MgCo6GaGe5 (No. 187)
functional: r2SCAN meta-GGA
net magnetic moment μ: 0.0 Bohr magnetons per atom

Tc2Os7C (No. 187)
functional: r2SCAN meta-GGA
crystallographic density Dx: 19.39 g/cm^3
energy relative to competing phases: 48 meV atom⁻¹
E_coh: 7.71 eV/atom
DOS at EF: 0.54 per eV per atom

MgInSe2 (No. 123)
functional: r2SCAN meta-GGA
logarithmic moment ω_log of the Eliashberg spectral function at the r2SCAN level: 11.7 meV
r2SCAN London penetration depth λL in the clean limit: 53 nm
ξ_clean (r²SCAN): 255 nm
r2SCAN superconducting gap anisotropy on the Fermi surface: 62 %
λ⟨ω²⟩ (r2SCAN): 120 meV²

MgTi(PO4)2 (No. 12)
functional: r2SCAN meta-GGA
r2SCAN-calculated ε_inf: 3.54

CaMg2N2 (calcium magnesium nitride) (No. 164)
functional: r2SCAN meta-GGA
crystallographic density Dx: 2.96 g/cm^3
energy relative to competing phases: -48 meV atom⁻¹
E_coh: 4.00 eV/atom

HgZnTe2 (P-4m2)
functional: phonons at Γ and the response to a field (r2SCAN)
total (electronic + ionic) dielectric constant passed to AMSET: 16.8
effective PO phonon energy ħω_PO: 12 meV

ScNb4C4H (No. 87), (310) face
functional: r2SCAN meta-GGA
work function: 3.5 eV

KNaSb2Se4 (No. 13)
functional: HSE06 hybrid DFT
computed smallest direct gap: 1.49 eV
computed band gap with SOC: 1.35 eV

BaPt3Zn2 (P6/mmm), (21-31) surface
functional: r2SCAN+rVV10
work function: 3.7 eV

NaSc2AsS2 (No. 166)
functional: r2SCAN meta-GGA
computed smallest direct gap: 1.46 eV

Co3TiO8 (No. 14)
functional: r2SCAN meta-GGA
crystallographic density Dx: 5.43 g/cm^3
energy relative to competing phases: 55 meV atom⁻¹
E_coh: 5.08 eV/atom
DOS at EF: 0.14 per eV per atom

SrHg3Ti4O12 (No. 148), (21-31) face
functional: r2SCAN meta-GGA
surface energy per unit area: 1.2 J m⁻²

CaAl2O4 (monocalcium aluminate) (No. 11)
functional: r2SCAN meta-GGA
net magnetic moment μ: 0.0 Bohr magnetons per atom

RbBaTiNbO6 (No. 44)
functional: r2SCAN meta-GGA
crystallographic density Dx: 5.70 g/cm^3
E_coh: 6.14 eV/atom

Nb6V3O11 (P-3m1)
functional: r2SCAN+U
E_form: -2.3 eV/atom

CrMo7Te16 (No. 187)
functional: r2SCAN+rVV10
B0: 37 GPa

Sr4MgPd (F-43m)
functional: r2SCAN meta-GGA
B0: 22 GPa

trirutile zinc antimonate, temperature: 300
functional: HSE06 hybrid DFT
κL,c (300 K, BTE, HSE06): 20.11 W m⁻¹ K⁻¹

NbH (niobium monohydride) (No. 166)
functional: r2SCAN+D4
net magnetic moment μ: 0.0 Bohr magnetons per atom

Pt3Cu2ZnH2 (No. 164)
functional: r2SCAN meta-GGA
crystallographic density Dx: 14.45 g/cm^3
energy relative to competing phases: 206 meV atom⁻¹
E_coh: 3.91 eV/atom
DOS at EF: 0.33 per eV per atom

Zn2SiO4 (Fddd)
functional: r2SCAN meta-GGA
electronic contribution to the dielectric constant: 3.49
lowest optical phonon frequency ω_opt(Γ): -113 cm^-1
highest Γ-point phonon frequency including LO–TO splitting: 1011 cm^-1

PtTl (No. 191), (0001) face
functional: r2SCAN meta-GGA
work function: 3.8 eV

InGeSe (No. 166)
functional: HSE06+D3
computed smallest direct gap: 0.84 eV
computed band gap with SOC: 0.81 eV
crystallographic density Dx: 5.66 g/cm^3
energy relative to competing phases: 10 meV atom⁻¹

LiSm3SiTe3S4 (P63)
functional: r2SCAN meta-GGA
B0: 57 GPa